Relaxed structures from a DFT study of tricarbonyl(2,3-dimethylbutadiene)ruthenium adsorbed on hydroxylated monoclinic HfO2(-111), with 2.3 terminal OH and 2.3 bridging OH per nm²

They can include metastable forms and reference structures, such as a clean host or a free molecule. Learned potentials proposed many of the starting structures, and made any amorphous part.

A slab (C9H22Hf36O81Ru), relaxed in r2SCAN+rVV10 with the first 45 atoms held:
149
Lattice="11.8704 0 0 -4.9449 11.0328 0 0 0 32" pbc="T T F"
H 5.751 0.775 5.004
H 0.148 4.439 5
H 6.411 8.122 5.001
O 6.536 0.742 5.556
O 0.933 4.409 5.553
O 7.196 8.091 5.554
H 7.313 2.317 5.789
H 1.708 5.995 5.787
H -3.897 9.674 5.787
O 7.827 3.063 6.194
O 2.221 6.74 6.193
O -3.384 10.418 6.194
O 10.59 0.437 6.717
O 4.985 4.115 6.717
O -0.62 7.793 6.717
O 4.18 0.523 6.891
O -1.425 4.201 6.891
O 4.84 7.878 6.891
O 1.743 1.992 7.309
Hf 9.5 2.307 7.263
O 8.008 5.67 7.308
Hf 3.895 5.984 7.263
O 2.403 9.348 7.307
Hf -1.71 9.662 7.263
Hf 6.26 0.164 7.485
O 8.253 0.694 7.528
Hf 3.756 2.563 7.468
Hf 0.655 3.841 7.484
O 2.648 4.372 7.528
Hf -1.849 6.241 7.467
Hf 6.92 7.519 7.484
O -2.957 8.05 7.527
Hf 4.416 9.918 7.467
Hf 0.508 0.409 7.787
Hf 6.774 4.087 7.787
Hf 1.168 7.764 7.787
O 5.817 2.115 8.188
O 0.213 5.793 8.187
O 6.478 9.47 8.187
O -0.555 2.245 8.378
O 5.71 5.923 8.378
O 0.104 9.6 8.378
O 8.502 3.201 8.729
O 2.897 6.879 8.728
O -2.708 10.556 8.728
O 3.701 2.765 9.433
O -1.908 6.442 9.431
O 4.36 10.126 9.44
O 6.618 0.148 9.795
O 1.008 3.824 9.783
O 7.271 7.508 9.789
O 0.205 0.297 9.94
O 6.468 3.973 9.938
O 0.866 7.66 9.94
Hf 5.496 1.974 10.295
Hf -0.114 5.653 10.291
Hf 6.144 9.34 10.306
Hf -0.269 2.275 10.542
Hf 5.996 5.955 10.543
O 4.224 0.413 10.605
O -1.383 4.089 10.612
O 4.883 7.769 10.618
Hf 0.392 9.638 10.567
O 9.626 1.679 10.682
O 4.019 5.361 10.674
O -1.584 9.035 10.684
Hf 8.509 3.492 10.752
Hf 2.904 7.178 10.751
Hf -2.691 10.85 10.751
Hf 8.368 0.114 11.006
Hf 2.758 3.799 10.975
Hf -2.851 7.468 10.977
O 1.774 1.792 11.347
O 8.03 5.467 11.347
O 2.425 9.153 11.365
O 7.235 1.947 11.518
O 1.627 5.632 11.495
O -3.97 9.308 11.511
O 4.554 3.002 11.844
O -1.058 6.675 11.837
O 5.21 10.351 11.874
O -0.275 2.544 12.568
O 5.982 6.21 12.575
O 0.376 9.921 12.603
O 8.799 3.53 12.919
O 3.197 7.193 12.912
O -2.381 10.887 12.931
O 2.424 3.676 13.064
O -3.194 7.319 13.066
O 3.092 11.016 13.108
Hf 1.476 1.685 13.489
Hf 7.732 5.359 13.508
Hf 2.121 9.038 13.513
O -0.005 5.064 13.745
O 5.59 1.395 13.794
Hf 7.587 1.928 13.815
Hf 4.493 3.225 13.802
Hf 1.982 5.61 13.785
Hf -1.114 6.881 13.797
O 6.261 8.749 13.772
Hf -3.61 9.274 13.765
Hf 5.154 10.563 13.864
O 0.265 0.093 13.973
Hf -1.265 3.468 14.023
O 6.508 3.773 14.011
Hf 5.002 7.146 14.035
O 0.898 7.446 13.993
Hf -0.608 10.831 14.109
O 9.668 1.591 14.404
O 4.051 5.25 14.419
O -1.546 8.884 14.357
O 3.25 1.716 14.552
O -2.344 5.34 14.576
O 3.912 8.992 14.567
O 0.423 2.708 15.095
O 6.678 6.385 15.099
O 1.102 10.051 15.113
H 0.95 3.469 15.454
H 7.203 7.139 15.48
H 1.617 10.794 15.521
O 1.708 5.026 15.733
O -3.856 8.643 15.707
O 7.342 1.329 15.753
H 8.165 1.258 16.244
H 2.542 5.016 16.21
H -3.019 8.511 16.161
O 5.714 10.621 16.346
O -1.543 10.811 16.495
C 6.603 10.834 17.052
C -2.468 10.961 17.174
H 2.099 3.345 17.5
H 0.036 3.589 17.543
H 10.434 2.657 17.862
C -0.551 3.103 18.319
Ru 1.013 0.127 18.364
H 3.512 2.713 18.362
C 2.496 3.092 18.481
H -0.899 3.875 19.012
C 0.221 2.076 19.09
H 2.553 4.013 19.069
C -3.923 9.387 19.094
C 1.643 2.088 19.195
H 10.357 0.892 19.555
O 7.96 8.343 19.558
C 11.418 0.992 19.758
H 3.313 0.947 19.925
C 2.233 1.029 19.966
H -0.173 0.718 20.768
H 1.803 0.744 20.918

A slab (C9H22Hf36O81Ru), relaxed in r2SCAN+rVV10 with the first 45 atoms held:
149
Lattice="11.8704 0 0 -4.9449 11.0328 0 0 0 32" pbc="T T F"
H 5.751 0.775 5.004
H 0.148 4.439 5
H 6.411 8.122 5.001
O 6.536 0.742 5.556
O 0.933 4.409 5.553
O 7.196 8.091 5.554
H 7.313 2.317 5.789
H 1.708 5.995 5.787
H -3.897 9.674 5.787
O 7.827 3.063 6.194
O 2.221 6.74 6.193
O -3.384 10.418 6.194
O 10.59 0.437 6.717
O 4.985 4.115 6.717
O -0.62 7.793 6.717
O 4.18 0.523 6.891
O -1.425 4.201 6.891
O 4.84 7.878 6.891
O 1.743 1.992 7.309
Hf 9.5 2.307 7.263
O 8.008 5.67 7.308
Hf 3.895 5.984 7.263
O 2.403 9.348 7.307
Hf -1.71 9.662 7.263
Hf 6.26 0.164 7.485
O 8.253 0.694 7.528
Hf 3.756 2.563 7.468
Hf 0.655 3.841 7.484
O 2.648 4.372 7.528
Hf -1.849 6.241 7.467
Hf 6.92 7.519 7.484
O -2.957 8.05 7.527
Hf 4.416 9.918 7.467
Hf 0.508 0.409 7.787
Hf 6.774 4.087 7.787
Hf 1.168 7.764 7.787
O 5.817 2.115 8.188
O 0.213 5.793 8.187
O 6.478 9.47 8.187
O -0.555 2.245 8.378
O 5.71 5.923 8.378
O 0.104 9.6 8.378
O 8.502 3.201 8.729
O 2.897 6.879 8.728
O -2.708 10.556 8.728
O 3.701 2.764 9.433
O -1.908 6.442 9.431
O 4.359 10.125 9.44
O 6.618 0.147 9.796
O 1.008 3.824 9.783
O 7.271 7.509 9.789
O 0.205 0.297 9.941
O 6.469 3.973 9.938
O 0.865 7.66 9.939
Hf 5.495 1.975 10.295
Hf -0.113 5.653 10.291
Hf 6.144 9.339 10.305
Hf -0.269 2.276 10.543
Hf 5.997 5.955 10.543
O 4.225 0.413 10.608
O -1.383 4.09 10.611
O 4.884 7.769 10.619
Hf 0.392 9.637 10.566
O 9.626 1.679 10.684
O 4.021 5.361 10.674
O -1.585 9.036 10.683
Hf 8.51 3.492 10.752
Hf 2.903 7.176 10.751
Hf -2.691 10.852 10.751
Hf 8.367 0.113 11.004
Hf 2.757 3.801 10.976
Hf -2.85 7.468 10.975
O 1.773 1.794 11.349
O 8.03 5.468 11.346
O 2.425 9.151 11.364
O 7.235 1.947 11.517
O 1.628 5.633 11.494
O -3.971 9.308 11.512
O 4.554 3.004 11.844
O -1.058 6.678 11.836
O 5.209 10.349 11.872
O -0.274 2.548 12.569
O 5.985 6.212 12.575
O 0.375 9.913 12.602
O 8.799 3.534 12.918
O 3.196 7.192 12.915
O -2.382 10.887 12.931
O 2.425 3.678 13.064
O -3.193 7.32 13.066
O 3.089 11.012 13.105
Hf 1.473 1.689 13.492
Hf 7.734 5.358 13.506
Hf 2.121 9.035 13.513
O -0.007 5.064 13.736
O 5.59 1.394 13.789
Hf 7.588 1.928 13.81
Hf 4.493 3.226 13.803
Hf 1.983 5.605 13.8
Hf -1.112 6.881 13.796
O 6.262 8.749 13.778
Hf -3.612 9.276 13.759
Hf 5.151 10.564 13.86
O 0.264 0.094 13.97
Hf -1.263 3.47 14.027
O 6.509 3.774 14.01
Hf 5.001 7.144 14.034
O 0.899 7.444 14.003
Hf -0.606 10.832 14.104
O 9.664 1.588 14.389
O 4.056 5.251 14.419
O -1.548 8.885 14.362
O 3.249 1.717 14.547
O -2.344 5.343 14.577
O 3.913 8.993 14.57
O 0.409 2.704 15.105
O 6.681 6.386 15.104
O 1.104 10.051 15.111
H 0.926 3.461 15.493
H 7.214 7.144 15.466
H 1.619 10.797 15.516
O 7.343 1.329 15.748
O 1.693 5.002 15.729
O -3.845 8.645 15.712
H -2.982 8.54 16.124
H 8.162 1.272 16.245
H 2.484 4.954 16.271
O 5.703 10.688 16.332
O -1.491 10.844 16.475
C 6.608 10.934 17.004
C -2.436 11.023 17.119
H 6.857 7.907 17.999
Ru 1.048 0.14 18.305
H -2.928 7.707 18.274
C 0.996 2.058 18.491
O 0.967 3.192 18.623
H -1.457 8.609 18.69
H 5.394 8.637 18.669
C 6.409 8.316 18.905
C -2.432 8.282 19.055
C -3.246 9.448 19.526
C 7.199 9.457 19.474
H 6.337 7.513 19.645
H 5.49 10.735 19.744
H -2.249 7.605 19.896
H -1.542 10.7 19.92
C 6.558 10.665 19.921
C -2.621 10.65 20.018
H -0.036 0.123 20.827
H 1.942 0.103 20.907
